Computed values

Formula, Space group, System, Theory, Remark, E_vac − E_F [eV]
NbMoO4, I-4m2, "(100) surface, 4.0 Å film", DFT-r2SCAN, -, 4.10
BaSrAu4, Immm, "(100) surface, 4.7 Å film", BEEF-vdW, doubtful, 3.87
NiHf2GeSi, -, "(010)-oriented film, ca. 8 Å thick, in the ordered crystal's own setting, outermost Ge sites occupied by V", DFT-PBEsol, -, 4.18
MnSbTe, -, "neutral Te on the Sb site (Te_Sb) in a sheet, supercell size: 36 atoms", DFT-r2SCAN, doubtful, 4.87
tetragonal PdCo4Sc5, P4/mmm, "(110) face, slab thickness = 8.7 Å", DFT-HSE06, -, 3.81
rhombohedral NbAlC2, R-3m, "(11-20) face, slab thickness = 9.3 Å", r2SCAN+SOC, -, 4.32
tetragonal Zn2Cu4Y, I4/mmm, "(100) face, slab thickness = 12.7 Å", DFT-PBEsol, -, 4.24
tetragonal PtVNb6, I4/mmm, "(100) face, slab thickness = 6.8 Å", DFT-HSE06, -, 4.50
rhombohedral Ni3Pd, R-3m, "(11-20) face, slab thickness = 6.4 Å", vdW-DF2, -, 5.06
V6Mo, -, "(100) film, about 9 Å thick ({332} on the underlying cubic axes), with Ti for the outermost V", DFT-PBEsol, -, 3.50
tetragonal Ga2CuPtCa, I-4m2, "(100) face, slab thickness = 6.2 Å", r2SCAN+SOC, -, 3.78
fluorite-type Al2Pt, Fm-3m, "(311) face, slab thickness = 3.6 Å", DFT-PBEsol, -, 4.30
Ru2Ir2Co, R3m, "(11-20) surface, 5.3 Å film", DFT-PBEsol, -, 4.84
tetragonal Hf4CN3, P4/mmm, "(110) face, slab thickness = 11.3 Å", HSE12s, -, 2.16
Mg2YAg, -, "(110) film, about 7 Å thick, with Cd for the outermost Mg", optPBE-vdW, -, 3.82
Ta4CoAl, P4/mcc, "(101) surface, 7.8 Å film", DFT (LDA), -, 4.52